Calculated properties

crystal	symmetry	case	functional	result
N2Sr2Zn	I4/mmm, tetragonal	+0.75% (001) biaxial strain	vdW-DF-C09	average electron effective mass 0.33 m_0
Na	Im-3m, cubic	-0.5% (110) biaxial strain	EAM (force field)	total energy per atom referenced to zero strain 0.091 meV per atom; avg. in-plane stress (+ = tension) -0.074 GPa
Co2RhW	P4/mmm, tetragonal	-	DFT-PBE	magnetic moment 0.17 μB per atom
antifluorite Rb2Te	Fm-3m, cubic	under uniaxial strain of -3% in the [001] direction, other dimensions fixed	DFT-PBEsol	total energy per atom referenced to zero strain 3.024 meV per atom; uniaxial stress (tension positive) -0.653 GPa